First-principles data

Al-doped polar orthorhombic HfO2 (Pca2₁) with Al on 12.5% of cation sites and charge-compensating vacancies on 3.12% of O sites, (111) film at 0% biaxial strain, one quasi-random Hf28Al4O62 cell, uniform polarization reversal with oxygen crossing the cation planes, through Pbcm / HSE06 on r2SCAN+rVV10 geometries (remark: not checked against measurements; a more distorted form of the stress-free polar phase is lower) / energy barrier to polarisation reversal, ΔEb 210.5 meV per formula unit
polar orthorhombic (Pca21) ZrO2 with Ba on 3.12% of the cation sites and Nb on 6.25% of the cation sites, stress-free, one quasi-random Zr29Nb2BaO64 cell, uniform polarization reversal with the polar and spacer layers swapping roles / r2SCAN+rVV10 (remark: not checked against measurements) / energy barrier to polarisation reversal, ΔEb 34.2 meV per formula unit / energy difference between the reversed and initial states at fixed dopant positions -0.7 meV per formula unit / ferroelectric polarization Ps along c, half of the total reversal 2P_s 53.5 μC/cm2
wz-GaN:Be,Hf with 8.33% Be and 8.33% Hf as percentages of all cation sites, stress-free, one quasi-random Ga40Be4Hf4N48 cell, lowest unconstrained path found for polarization reversal in 48 formula units / LDA (remark: not checked against measurements) / energy barrier to polarisation reversal, ΔEb 101.8 meV per formula unit
wz-AlN:Zn,Ge with 8.33% Zn and 8.33% Ge as percentages of all cation sites, stress-free, one quasi-random Al40Zn4Ge4N48 cell, lowest unconstrained path found for polarization reversal in 48 formula units / LDA (remark: not checked against measurements) / energy barrier to polarisation reversal, ΔEb 94.0 meV per formula unit
wz-Al0.75Sc0.25N:Mg,Zr with 2.08% Mg and 2.08% Zr as percentages of all cation sites, stress-free, one quasi-random Al34Sc12ZrMgN48 cell, uniform polarization reversal through the layered hexagonal structure / LDA (remark: not checked against measurements) / energy barrier to polarisation reversal, ΔEb 70.4 meV per formula unit / energy difference between the reversed and initial states at fixed dopant positions 6.6 meV per formula unit / ferroelectric polarization Ps along c, half of the total reversal 2P_s 114.1 μC/cm2
Gd-doped polar orthorhombic Hf0.5Zr0.5O2 (Pca2₁) with Gd on 12.5% of cation sites and charge-compensating vacancies on 3.12% of O sites, (001) film at 0% biaxial strain, one quasi-random Hf14Zr14Gd4O62 cell, lowest unconstrained path found for polarization reversal in 32 formula units / LDA (remark: not checked against measurements) / energy barrier to polarisation reversal, ΔEb 70.6 meV per formula unit
HfO2:(Sc,H) in the polar Pca2₁ phase, 6.25% cation-site Sc and 3.12% anion-site H, stress-free, one quasi-random Hf30Sc2O62H2 cell, uniform polarization reversal with the polar and spacer layers swapping roles / LDA (remark: not checked against measurements; another path to the same state is lower) / energy barrier to polarisation reversal, ΔEb 144.9 meV per formula unit
wz-AlN:Zn,Sn with 8.33% Zn and 8.33% Sn as percentages of all cation sites, stress-free, one quasi-random Al40Zn4Sn4N48 cell, uniform polarization reversal through the layered hexagonal structure / LDA (remark: not checked against measurements) / energy barrier to polarisation reversal, ΔEb 232.0 meV per formula unit / energy difference between the reversed and initial states at fixed dopant positions 2.9 meV per formula unit / ferroelectric polarization Ps along c, half of the total reversal 2P_s 132.9 μC/cm2
polar orthorhombic (Pca21) HfO2 with Sr on 6.25% of the cation sites and compensating vacancies on 3.12% of the O sites, (001) film at 0% biaxial strain, one quasi-random Hf30Sr2O62 cell, uniform polarization reversal with the polar and spacer layers swapping roles / LDA (remark: not checked against measurements) / energy barrier to polarisation reversal, ΔEb 73.0 meV per formula unit / energy difference between the reversed and initial states at fixed dopant positions 57.6 meV per formula unit / ferroelectric polarization Ps along c, half of the total reversal 2P_s 49.1 μC/cm2
Er-doped polar orthorhombic ZrO2 (Pca2₁) with Er on 6.25% of cation sites and charge-compensating vacancies on 1.56% of O sites, (111) film at +2% biaxial strain, one quasi-random Zr30Er2O63 cell, uniform polarization reversal with oxygen crossing the cation planes, through Pbcm / LDA (remark: not checked against measurements) / energy barrier to polarisation reversal, ΔEb 152.5 meV per formula unit / energy difference between the reversed and initial states at fixed dopant positions -3.0 meV per formula unit / ferroelectric polarization Ps along c, half of the total reversal 2P_s 70.2 μC/cm2
Pca2₁ ZrO2, (101) film at +2% biaxial strain, lowest unconstrained path found for polarization reversal in 32 formula units / PBEsol (remark: not checked against measurements; its saddle is one of uniform reversal) / energy barrier to polarisation reversal, ΔEb 25.5 meV per formula unit
wz-ZnO:Li,Sc with 4.17% Li and 4.17% Sc as percentages of all cation sites, stress-free, one quasi-random Zn44Li2Sc2O48 cell, uniform polarization reversal through the layered hexagonal structure / PBEsol (remark: not checked against measurements) / energy barrier to polarisation reversal, ΔEb 94.1 meV per formula unit / energy difference between the reversed and initial states at fixed dopant positions -0.1 meV per formula unit / ferroelectric polarization Ps along c, half of the total reversal 2P_s 84.3 μC/cm2
wz-AlN:Zn,Mo with 25% Zn and 8.33% Mo as percentages of all cation sites, stress-free, one quasi-random Al32Zn12Mo4N48 cell, uniform polarization reversal through the layered hexagonal structure / r2SCAN+rVV10 (remark: not checked against measurements; an electronic state is unsure; a structure has almost no gap, so the k-mesh may be too coarse; a structure wasn't relaxed in its final electronic state) / energy barrier to polarisation reversal, ΔEb 198.4 meV per formula unit / energy difference between the reversed and initial states at fixed dopant positions 20.7 meV per formula unit
Be-doped polar orthorhombic Hf0.5Zr0.5O2 (Pca2₁) with Be on 3.12% of cation sites and charge-compensating vacancies on 1.56% of O sites, (111) film at +2% biaxial strain, one quasi-random Zr16Hf15BeO63 cell, lowest unconstrained path found for polarization reversal in 32 formula units / r2SCAN+rVV10 (remark: not checked against measurements; the saddle is unconfirmed) / energy barrier to polarisation reversal, ΔEb 23.3 meV per formula unit
polar orthorhombic (Pca21) ZrO2 with Ca on 6.25% of the cation sites and Mo on 6.25% of the cation sites, stress-free, one quasi-random Zr28Ca2Mo2O64 cell, uniform polarization reversal with the polar and spacer layers swapping roles / r2SCAN+rVV10 (remark: not checked against measurements) / energy barrier to polarisation reversal, ΔEb 22.0 meV per formula unit / energy difference between the reversed and initial states at fixed dopant positions -3.4 meV per formula unit / ferroelectric polarization Ps along c, half of the total reversal 2P_s 52.7 μC/cm2
wurtzite AlN with 18.8% Mg on the cation sublattice compensated by V_N on 6.25% of N sites, stress-free, one quasi-random Al39Mg9N45 cell, uniform polarization reversal through the layered hexagonal structure / LDA (remark: not checked against measurements) / energy barrier to polarisation reversal, ΔEb 78.4 meV per formula unit / energy difference between the reversed and initial states at fixed dopant positions 10.9 meV per formula unit
polar orthorhombic Hf0.5Zr0.5O2 (S.G. 29, Pca21), 1.56% O site vacancies, uncompensated, (001) film at +2% biaxial strain, one quasi-random Hf16Zr16O63 cell, uniform polarization reversal with the polar and spacer layers swapping roles / LDA (remark: not checked against measurements) / energy barrier to polarisation reversal, ΔEb 34.0 meV per formula unit / energy difference between the reversed and initial states at fixed dopant positions 9.1 meV per formula unit / ferroelectric polarization Ps along c, half of the total reversal 2P_s 51.4 μC/cm2
polar orthorhombic (Pca21) ZrO2 with In on 6.25% of the cation sites and compensating vacancies on 1.56% of the O sites, (111) film at 0% biaxial strain, one quasi-random Zr30In2O63 cell, uniform polarization reversal through the tetragonal structure / HSE06 on r2SCAN+rVV10 geometries (remark: not checked against measurements) / energy barrier to polarisation reversal, ΔEb 29.8 meV per formula unit
Sn-substituted Pca2₁ ZrO2, 6.25% of cation sites, (001) film at +2% biaxial strain, one quasi-random Zr30Sn2O64 cell, uniform polarization reversal with the polar and spacer layers swapping roles / PBEsol (remark: not checked against measurements) / energy barrier to polarisation reversal, ΔEb 10.8 meV per formula unit / energy difference between the reversed and initial states at fixed dopant positions 0.0 meV per formula unit / ferroelectric polarization Ps along c, half of the total reversal 2P_s 42.6 μC/cm2
Tm-doped polar orthorhombic Hf0.5Zr0.5O2 (Pca2₁) with Tm on 12.5% of cation sites and charge-compensating vacancies on 3.12% of O sites, stress-free, one quasi-random Hf14Zr14Tm4O62 cell, uniform polarization reversal with the polar and spacer layers swapping roles / r2SCAN+rVV10 (remark: not checked against measurements) / energy barrier to polarisation reversal, ΔEb 39.9 meV per formula unit / energy difference between the reversed and initial states at fixed dopant positions 38.3 meV per formula unit / ferroelectric polarization Ps along c, half of the total reversal 2P_s 40.9 μC/cm2
polar orthorhombic (Pca21) HfO2 with Y on 6.25% of the cation sites and Ta on 6.25% of the cation sites, (001) film at 0% biaxial strain, one quasi-random Hf28Y2Ta2O64 cell, uniform polarization reversal with oxygen crossing the cation planes, through Pbcm / r2SCAN (remark: not checked against measurements) / energy barrier to polarisation reversal, ΔEb 176.1 meV per formula unit / energy difference between the reversed and initial states at fixed dopant positions 0.2 meV per formula unit / ferroelectric polarization Ps along c, half of the total reversal 2P_s 69.6 μC/cm2
w-ZnO:Be with Be at 25% of cation sites, (0001) film at 0% biaxial strain, one quasi-random Zn36Be12O48 cell, uniform polarization reversal through the layered hexagonal structure / r2SCAN+rVV10 (remark: not checked against measurements) / energy barrier to polarisation reversal, ΔEb 235.7 meV per formula unit / energy difference between the reversed and initial states at fixed dopant positions -3.1 meV per formula unit / ferroelectric polarization Ps along c, half of the total reversal 2P_s 92.6 μC/cm2
Y-doped polar orthorhombic Hf0.75Zr0.25O2 (Pca2₁) with Y on 12.5% of cation sites and charge-compensating vacancies on 3.12% of O sites, stress-free, one quasi-random Hf21Zr7Y4O62 cell, uniform polarization reversal with oxygen crossing the cation planes, through Pbcm / r2SCAN (remark: not checked against measurements) / energy barrier to polarisation reversal, ΔEb 182.8 meV per formula unit / energy difference between the reversed and initial states at fixed dopant positions 20.8 meV per formula unit / ferroelectric polarization Ps along c, half of the total reversal 2P_s 70.6 μC/cm2
wz-GaN:Sr,Sn with 12.5% Sr and 12.5% Sn as percentages of all cation sites, stress-free, one quasi-random Ga36Sr6Sn6N48 cell, lowest unconstrained path found for polarization reversal in 48 formula units / PBEsol (remark: not checked against measurements) / energy barrier to polarisation reversal, ΔEb 73.1 meV per formula unit
wz-AlN:In,La with 4.17% In and 4.17% La as percentages of all cation sites, stress-free, one quasi-random Al44In2La2N48 cell, lowest unconstrained path found for polarization reversal in 48 formula units / LDA (remark: not checked against measurements) / energy barrier to polarisation reversal, ΔEb 83.4 meV per formula unit
polar orthorhombic (Pca21) Hf0.5Zr0.5O2 with Ce on 12.5% of the cation sites, (001) film at -2% biaxial strain, one quasi-random Hf14Zr14Ce4O64 cell, uniform polarization reversal with the polar and spacer layers swapping roles / r2SCAN+rVV10 (remark: not checked against measurements) / energy barrier to polarisation reversal, ΔEb 40.0 meV per formula unit / energy difference between the reversed and initial states at fixed dopant positions 6.9 meV per formula unit / ferroelectric polarization Ps along c, half of the total reversal 2P_s 53.5 μC/cm2
wurtzite-type ZnO containing Ga at 8.33% of cation sites and charge-balancing cation vacancies at 4.17% of cation sites, stress-free, one quasi-random Zn42Ga4O48 cell, lowest unconstrained path found for polarization reversal in 48 formula units / r2SCAN+rVV10 (remark: not checked against measurements) / energy barrier to polarisation reversal, ΔEb 49.3 meV per formula unit
polar orthorhombic (Pca21) HfO2 with Sc on 6.25% of the cation sites and P on 6.25% of the cation sites, stress-free, one quasi-random Hf28Sc2P2O64 cell, uniform polarization reversal through the tetragonal structure / PBEsol (remark: not checked against measurements; the tetragonal structure is distorted) / energy barrier to polarisation reversal, ΔEb 24.3 meV per formula unit / energy difference between the reversed and initial states at fixed dopant positions 18.7 meV per formula unit / ferroelectric polarization Ps along c, half of the total reversal 2P_s 41.0 μC/cm2
Cr-doped polar orthorhombic Hf0.5Zr0.5O2 (Pca2₁) with Cr on 18.8% of cation sites and charge-compensating vacancies on 4.69% of O sites, stress-free, one quasi-random Hf13Zr13Cr6O61 cell, lowest unconstrained path found for polarization reversal in 32 formula units / r2SCAN+rVV10 (remark: not checked against measurements; may not be the barrier out of the starting state; the saddle is unconfirmed) / energy barrier to polarisation reversal, ΔEb 83.7 meV per formula unit
polar orthorhombic (Pca21) HfO2 with Sc on 12.5% of the cation sites and Mo on 6.25% of the cation sites, stress-free, one quasi-random Hf26Sc4Mo2O64 cell, uniform polarization reversal with oxygen crossing the cation planes, through Pbcm / r2SCAN+rVV10 (remark: not checked against measurements) / energy barrier to polarisation reversal, ΔEb 172.2 meV per formula unit / energy difference between the reversed and initial states at fixed dopant positions -0.3 meV per formula unit / ferroelectric polarization Ps along c, half of the total reversal 2P_s 71.6 μC/cm2
polar orthorhombic (Pca21) ZrO2 with Zn on 3.12% of the cation sites and compensating vacancies on 1.56% of the O sites, (111) film at -2% biaxial strain, one quasi-random Zr31ZnO63 cell, uniform polarization reversal with oxygen crossing the cation planes, through Pbcm / PBEsol (remark: not checked against measurements) / energy barrier to polarisation reversal, ΔEb 114.0 meV per formula unit / energy difference between the reversed and initial states at fixed dopant positions 0.0 meV per formula unit / ferroelectric polarization Ps along c, half of the total reversal 2P_s 63.9 μC/cm2
polar orthorhombic (Pca21) HfO2 with Ca on 3.12% of the cation sites and Nb on 6.25% of the cation sites, stress-free, one quasi-random Hf29Nb2CaO64 cell, uniform polarization reversal with oxygen crossing the cation planes, through Pbcm / PBEsol (remark: not checked against measurements) / energy barrier to polarisation reversal, ΔEb 159.1 meV per formula unit / energy difference between the reversed and initial states at fixed dopant positions -0.6 meV per formula unit / ferroelectric polarization Ps along c, half of the total reversal 2P_s 67.5 μC/cm2